Calculated properties

[HSE06+D3] BiSb3S3Te3 in Pm, sheet, 2 layers: calculated minimum direct energy gap = 0.930 eV
[MS-PBEl] Ba3ScIr2O9 in P-3m1: electronic DOS in a window of about ±0.4 eV centered on the Fermi energy = 0.358 states/eV per atom, degree of spin polarisation around EF = -53.07 %, highest spin moment of any atom = 0.872 Bohr magnetons
[r2SCAN+D3(BJ)] Ag2VAsO6 in P-1, Ti_V defect, 1 in 4 (remark: doubtful: it includes the strain energy of another functional's geometry): energy of substitution = -0.42 eV
[MACE-MPA-0 (machine-learned potential)] Nb2FeNiSn2 in I-42d: c44 = 74.25 GPa, highest zone-center phonon frequency of the computed cell = 268.2 cm-1, Hill-averaged Poisson ratio = 0.310, aggregate compressional wave velocity VP = 5.777 km s⁻¹, polycrystalline transverse sound velocity = 3.029 km s⁻¹, elastic Debye temperature θD = 387.1 K
[HSE06 hybrid DFT] MgTiO3 in P-1, (001) surface, 10.1 Å film: average distance from each atom to its closest neighbor = 1.844 Å, vertical distance between the film's topmost and bottommost nuclei = 8.705 Å, separation of the closest pair of atoms = 1.706 Å
[r2SCAN+D3(BJ)+SOC] NbW7 in R-3m, neutral Nb-on-W antisite (site 2 of 3), 32-atom cell: electronic DOS in a window of about ±0.4 eV centered on the Fermi energy = 0.366 states/eV per atom
[r2SCAN meta-GGA] Ca5Li in P-1 (remark: doubtful): electronic DOS in a window of about ±0.4 eV centered on the Fermi energy = 1.087 states/eV per atom
[r2SCAN meta-GGA] Zn6SSe2Te3 in P3m1, neutral Zn vacancy (site 1 of 6), 36-atom cell: mean radial displacement of the defect's first coordination shell (positive outward) = -0.197 Å, largest displacement of a host atom = 0.226 Å
[MACE-MPA-0+D3(BJ) (machine-learned potential)] Bi2Te3 in Pnma, sheet, 1 layer: cleaving energy = 0.53 J m⁻²
[r2SCAN+rVV10] (0001)-oriented Sc4Pd2Al surface in R-3m, 22.0 Å film: electronic DOS in a window of about ±0.2 eV centered on the Fermi energy = 0.641 states/eV per atom
[r2SCAN meta-GGA] (10-11)-oriented IrCo surface in R-3m, 9.1 Å film (remark: doubtful: the cells may differ in a second way, such as a distortion that only some of them made, so their differences needn't come from the stated change): surface energy σ = 2.37 J m⁻²
[SCAN+rVV10] (1 0 0)-oriented Pd8As2P surface in C2/m, 20.2 Å film: E_vac − EF = 4.88 eV
[r2SCAN+D3(BJ)-ATM] Mg2Zn4S5Se in Cm, V_S^{0} defect (site 3 of 5), 36-atom cell, from the pure elements: ΔEf = 4.21 eV
[r2SCAN meta-GGA] (1 0 0)-oriented Nb2WSi2 surface in P4/mbm, 9.8 Å film: average distance from each atom to its closest neighbor = 2.517 Å, vertical distance between the film's topmost and bottommost nuclei = 8.530 Å, separation of the closest pair of atoms = 2.406 Å
[SCAN+rVV10] TaRu3 in C2/m, V_Ta^{0} defect, 32-atom cell, Ta-rich (remark: doubtful: it includes the strain energy of another functional's geometry): ΔEf = 4.84 eV
[DFT (PBEsol)] (1 1 1)-oriented Co6BSn2 surface in Fm-3m, 8.6 Å film (remark: doubtful): net spin moment = 0.46 μ_B/atom
[r2SCAN-L] MgY4Ga3 in P4/mmm, neutral Ga vacancy (site 2 of 3), 32-atom cell: electronic DOS in a window of about ±0.4 eV centered on the Fermi energy = 0.686 states/eV per atom
[HSE06 hybrid DFT] Nb2Sn3Pb in Fdd2: electronic DOS in a window of about ±0.4 eV centered on the Fermi energy = 0.419 states/eV per atom, mixing energy relative to NbSn2 and NbPb2 in the Fddd structure = 8.630 meV/atom
[r2SCAN meta-GGA] K4AuCuAs2 in C2/m: direction-averaged hole mass mh (harmonic mean) = 1.710 m_0, shear modulus (VRH average) = 12.02 GPa, polycrystalline Young's modulus (Hill) = 30.99 GPa, Hill-averaged Poisson ratio = 0.289, aggregate compressional wave velocity VP = 3.126 km s⁻¹, polycrystalline transverse sound velocity = 1.704 km s⁻¹
[r2SCAN meta-GGA] (11-20)-oriented NaCd4P3 surface in R-3m, 8.6 Å film: E_vac − E_VBM = 4.76 eV
[r2SCAN meta-GGA] AlGaP2S6Se2 in P1: mixing energy relative to AlPS3Se and GaPS3Se in the P1 structure = 0.075 meV/atom
[HSE06 hybrid DFT] In6AlP6As in R3m, V_P^{0} defect (site 2 of 6), 42-atom cell, from the pure elements (remark: doubtful: it includes the strain energy of another functional's geometry): ΔEf = 3.03 eV
[v2-sregTM] (1 0 0)-oriented CaAu4Cd2 surface in I4/mmm, 10.6 Å film: E_vac − EF = 4.55 eV
[r2SCAN meta-GGA] NiB in Cmcm, S_B defect, 1 in 12: electronic DOS in a window of about ±0.4 eV centered on the Fermi energy = 0.381 states/eV per atom
[PBEsol+DMFT] TiNb14Al in P4/mmm, Ti_Nb^{0} defect (site 2 of 5), 32-atom cell: largest long-lived d-shell local moment in the paramagnetic state = 0.276 Bohr magnetons, largest instantaneous d-electron local moment = 1.758 Bohr magnetons
[DFT (PBEsol)] (0 0 1)-oriented YZn2Ge2 surface in Cmcm, 7.9 Å film: surface energy σ = 1.15 J m⁻²
[DFT (PBEsol)] RuGa in P4/mmm, In_Ga defect, under -1.5% of biaxial strain in the (001) plane, 25% In: electronic DOS in a window of about ±0.4 eV centered on the Fermi energy = 0.883 states/eV per atom
[DFT (PBEsol)] (1 1 0)-oriented VNi5 surface in C2/m, 6.3 Å film: calculated Eg = 0.00 eV
[HSE06 hybrid DFT] ScAgSe2 in P212121: mean atomic volume = 22.4 Å³ per atom
[HSE06+D3] Au2AlGaS4 in I222: mean nearest-neighbour (NN) distance of gallium for a coordination number of 4 = 2.298 Å
[r2SCAN meta-GGA] CoNi2Cu5 in Pm, Ni_Cu^{0} defect (next to 11 Cu and 1 Ni), 32-atom cell: mean radial displacement of the defect's first coordination shell (positive outward) = -0.011 Å, largest displacement of a host atom = 0.016 Å
[HISS] (1 0 0)-oriented Cr2MnZnF8 surface in C2/m, 6.8 Å film (remark: not the ground state): net spin moment = 1.08 μ_B/atom